## Nb5Ga4 (P63/mcm), (10-10) surface
r²SCAN results
γ_surf: 2.03 J/m²

## MgScAlO4 (R3m, rhombohedral), (10-14) surface
r²SCAN results
γ_surf: 1.68 J/m²